Simulation summary

Q: What does harmonic transition-state theory on RPBE//rev-vdW-DF2 give for the reaction Br2* → 2 Br* on Mo/Si-terminated tetragonal MoSi2(110) (remark: no saddle, as the path falls straight to the products; a reactant or product has no intact minimum)?
A: The log10 of the backward rate constant in s⁻¹ (300 °C, per site at unit coverages) is 4.3.

Q: What does harmonic transition-state theory on rev-vdW-DF2 give for the reaction Ru(EtCp)(dmpd)* → Ru(cyclo[C(CHCH3)CHCHCHCH])(dmpd)* + H* on Ru(10-11) (dmpd: 2,4-dimethylpentadienyl) (remark: this method missed its lab check on barriers; close to its periodic image, so may depend on the cell's size)?
A: The log10 of the backward rate constant in s⁻¹ (300 °C, per site at unit coverages) is -16.7.